DFT results

At the HSE06 level, orthorhombic Hf1 Sc2 Te4 (#65) shows a calculated E_gap of 0.00 eV.
At the r2SCAN level, K2SeS (P63mc) shows a calculated E_gap of 1.55 eV.
According to evGW0@PBEsol, CaTl2I4 (C2/m) (-2.4% uniaxial strain along [010]) has a calculated E_gap of 3.73 eV.
At the HISS level, hexagonal Au1 Ir1 O2 (#194) shows a calculated E_gap of 2.85 eV.
According to HSE06, tetragonal Ag2 Si1 Te4 Zn1 (#121) has a calculated E_gap of 0.96 eV.
According to HSE03, cubic ordered Ba0.5Sr0.5 (#221) has a calculated E_gap of 0.00 eV.
According to HSE12s, tetragonal Au1 Pd1 Zn1 (#107) (remark: doubtful: it relaxed to a cell whose proportions differ from the given one's by over 8%) has a calculated E_gap of 0.00 eV.
According to BEEF-vdW, monoclinic Nb1 Ni1 (#11) has a calculated E_gap of 0.00 eV.
According to HISS, hexagonal Au1 B1 Nb1 (#189) (constrained to the NbNiB lattice) has a calculated E_gap of 0.00 eV.
At the HSE06 level, monoclinic ordered Cs0.5Rb0.5AlS2 (#5) shows a calculated E_gap of 4.43 eV.
According to TM, orthorhombic Ru1 Si2 Ti2 (#71) (-0.8% equibiaxial strain in (001)) has a calculated E_gap of 0.00 eV.
At the LDA level, LuB (P21/m) shows a calculated E_gap of 0.00 eV.